First-principles data

optB86b-vdW run on 6-layer MoS₂ (stacking AbA, CaC, AbA, BcB, CaC, AbA), stacking sequence read from the bottom up, capital letters denote anions (remark: not checked against measurements) finished: lattice constant (fixed at the lone layer's) = 3.161 Å, electrostatic potential step (vacuum above minus below) = -178.3 mV, out-of-plane 2D polarization (positive upward) = -1.579 pC/m
DFT (LDA) run on bilayer of α-In2Se3-type Ga2Te3 (fourfold side up) on α-In2Se3-type Ga2Te3 (fourfold side down) sliding from AbBcA BcAaB to AbBcA CaBbC stacking, stacking sequence read from the bottom up, capital letters denote anions (remark: not checked against measurements; a layer's own planes slip at some shifts, so it may keep its form only by symmetry) finished: lattice constant (fixed at the lone layer's) = 4.038 Å
rev-vdW-DF2 run on bilayer of GaSe-type GaInSe2 (Se-In-Ga-Se from the bottom) on SnSe2 sliding from AbC AccA to AbC BaaB stacking, stacking notation starts at the bottom, capitals mark anions, common in-plane lattice imposed on the layers (remark: not checked against measurements) finished: lattice constant = 3.871 Å, change in the electrostatic potential step (vacuum above minus below) = -75.5 mV, switchable 2D polarization (half the magnitude of the change in the vertical dipole per area) = 0.334 pC/m
DFT (LDA) run on CuInP₂S₆-type monolayer of AgLaP₂Se₆, relaxed from a polar starting point, downward polarization (remark: not checked against measurements) finished: lattice constant = 6.550 Å, thickness between its outer atomic planes = 3.45 Å, out-of-plane 2D polarization (positive upward) = -2.47 pC/m, electrostatic potential step (vacuum above minus below) = -0.279 V
optB86b-vdW run on antiparallel bilayer of CdI2-type ZnBr2 on SnSe2 sliding from AbC AcB to AbC BaC stacking, stacking notation starts at the bottom, capitals mark anions, common in-plane lattice imposed on the layers (remark: not checked against measurements) finished: lattice constant = 3.791 Å, change in the electrostatic potential step (vacuum above minus below) = -28.5 mV, switchable 2D polarization (half the magnitude of the change in the vertical dipole per area) = 0.126 pC/m
r2SCAN+rVV10 run on bilayer of PtSSe (Se-Pt-S from the bottom) on PtSSe (S-Pt-Se from the bottom) sliding from AbC AbC to AbC BcA stacking, stacking sequence read from the bottom up, capital letters denote anions (remark: not checked against measurements) finished: lattice constant (fixed at the lone layer's) = 3.607 Å, magnitude of the electrostatic potential step across a lone PtSSe layer on this lattice = 0.737 V, interlayer binding energy (in AbC AbC stacking) = 18.20 meV/Å², sliding barrier (out of AbC AbC stacking) = 16.67 meV per unit cell, sliding barrier per area (out of AbC AbC stacking) = 1.480 meV/Å², sliding barrier (out of AbC BcA stacking) = 16.21 meV per unit cell
DFT (LDA) run on a bilayer of GaSe-type Ga2SSe (S-Ga-Ga-Se from the bottom) on SnS2 sliding from AbC AbbA to AbC BccB stacking, sites lettered from the bottom, anions in capitals, strained to a common lattice (remark: not checked against measurements) finished: lattice constant = 3.620 Å, change in the electrostatic potential step (vacuum above minus below) = 7.7 mV, switchable 2D polarization (half the magnitude of the change in the vertical dipole per area) = 0.034 pC/m, sliding barrier (out of AbC AbbA stacking) = 18.68 meV per unit cell, sliding barrier per area (out of AbC AbbA stacking) = 1.647 meV/Å², sliding barrier (out of AbC BccB stacking) = 15.94 meV per unit cell
DFT (LDA) run on α-In₂Se₃-type AlGaSe₂Te monolayer, atomic planes Se/Al/Te/Ga/Se from bottom to top, polar start, lower cation fourfold and upper cation sixfold coordinated, relaxed (remark: not checked against measurements; the polar form is unstable; another form is lower than the polar one) finished: lattice constant = 3.785 Å